Simulation summary

At the PBEsol level, MnIr3 in I4/mmm (spins parallel) shows a DOS within ~0.4 eV of E_F of 0.982 states/eV per atom, a DOS spin polarization near E_F of 17.70 % and a largest single-site spin moment (m_max) of 2.269 Bohr magnetons.

According to r²SCAN, Hf₅N₈Sc₂Zr in I4/mmm (at 4 GPa) has a DOS within ~0.4 eV of E_F of 0.273 states/eV per atom.

At the PBEsol level, GeMoSiTaV₂ in Pm (lattice fixed to that of ZrTaV₂GeSi) shows a DOS within ~0.4 eV of E_F of 0.716 states/eV per atom.

At the PBEsol level, NiVO4 in P2/c (at 6 GPa) shows a DOS within ~0.4 eV of E_F of 0.446 states/eV per atom, a DOS spin polarization near E_F of 29.46 % and a largest single-site spin moment (m_max) of 0.526 Bohr magnetons.

According to r2SCAN-L, Co₁₀MoNb in R3̄ has a DOS within ~0.4 eV of E_F of 1.106 states/eV per atom, a DOS spin polarization near E_F of -40.77 % and a largest single-site spin moment (m_max) of 1.298 Bohr magnetons.

According to AM05, Al₅Fe₆Mn in Cmmm has a DOS within ~0.4 eV of E_F of 1.226 states/eV per atom, a DOS spin polarization near E_F of -14.46 % and a largest single-site spin moment (m_max) of 1.765 Bohr magnetons.

According to HSE06, BiIn₉Ni₅ in P31m has a DOS within ~0.4 eV of E_F of 0.316 states/eV per atom.

According to HSE06, Al₈IrPt₄Rh in P2/m has a DOS within ~0.4 eV of E_F of 0.117 states/eV per atom.